When TaRhCoZn (space group I-4m2) is calculated with r2SCAN, the lattice constant a is 4.017 Å and the lattice constant c is 6.732 Å.

When YSc2InN4 (space group P2/m) is calculated with HSE06, the lattice constant a is 5.644 Å, the lattice constant b is 3.284 Å, the lattice constant c is 5.702 Å, the density is 5.836 g/cm³, the mean distance to the nearest neighbour is 2.284 Å and the β of the conventional cell is 109.7 °.

We ran r2SCAN on an antimony substitutional on phosphorus in skutterudite rhodium triphosphide (site fraction 1/24) and found that its lattice constant a is 8.085 Å, its mean distance from the doped site to its 4 nearest neighbours is 2.492 Å and its change in volume per atom is 2.182 %.

In experiments on MgYAl4 (MgZn2 type, P63/mmc), the density is 3.48 g/cm³ (X-ray density, X-ray diffraction). When MgYAl4 (space group Immm) is calculated with r2SCAN, the lattice constant a is 4.470 Å, the lattice constant b is 6.579 Å, the lattice constant c is 8.106 Å, the density is 3.081 g/cm³, the mean distance to the nearest neighbour is 2.781 Å and the shortest distance between two atoms is 2.658 Å.

We ran r2SCAN on LaNi4Cu (space group P-6m2) and found that its lattice constant a is 5.003 Å and its lattice constant c is 3.934 Å.

We ran r2SCAN on TaW3Mo2N6 (space group Cm) and found that its lattice constant a is 12.53 Å, its lattice constant b is 2.874 Å and its lattice constant c is 7.578 Å.

When a lithium substitutional on nickel in RhNi2Al3 (space group P4/mmm) (site fraction 1/8) is calculated with r2SCAN, the lattice constant a is 2.913 Å, the lattice constant c is 8.753 Å, the mean distance from the doped site to its 8 nearest neighbours is 2.533 Å and the change in volume per atom is 0.924 %.

When Pb4Sn4Se2SbTe5 (space group R3m) (mid pair) is calculated with r2SCAN, the lattice constant a is 8.877 Å, the lattice constant c is 45.05 Å and the shortest distance between the two Sb atoms is 6.303 Å.